Computed values

The reaction N-H* + SiMe3(NC4H8) → N-SiMe3* + pyrrolidine (first ligand exchange) on β-Si₃N₄(0001) substrate with reactive-site densities of 6.0 NH₂/nm² and 6.0 NH/nm² (1.50 nm² cell) was studied in r²SCAN+rVV10, where its zero-point correction to Ea from the adsorbed state equals -0.03 eV, its ZPE(TS) − ZPE(separated reactants) equals -0.03 eV, its zero-point energy correction to the adsorption energy before reaction equals 0.00 eV and its ZPE correction to the reaction energy, separated reactants → separated products equals 0.04 eV.
dissociative electron attachment to gas-phase SiF(OH)₂ forming OH⁻ and SiF(OH) was studied in CCSD(T)//ωB97X-D3(BJ) (remark: not checked against measurements), where its 0 K thermochemical limit for the reaction equals 1.61 eV.
A Ga atom (bonded to 5 O; 3.52 Å from the defect) at an O vacancy holding two H (charge 0; as two H on metals; the missing O was bonded to 1 Ga and 2 Zn; nearest metals Zn at 1.7 Å, Ga at 2.2 Å, Zn at 2.6 Å, Zn at 3.3 Å and Ga at 3.7 Å) in a-InGaZnO₄ (low density, 5.53 g/cc) was studied in DFT-r2SCAN (remark: such values missed their lab check; a learned potential made the glass; includes a lasting rearrangement of the glass), where its quadrupole interaction constant C_Q of the ⁷¹Ga nucleus equals 15.9 MHz and its EFG asymmetry parameter η equals 0.77.
a substrate-free ZrO₂ film with a thickness of 5 cation layers, cut parallel to the (001) plane of the polar Pca21 crystal (polar axis c, bare, faces named by its polarization as cut) was studied in r²SCAN on r²SCAN+rVV10 geometries (remark: not checked against measurements), where its bulk energy of the parent phase with respect to monoclinic P21/c bulk equals 50.0 meV per cation.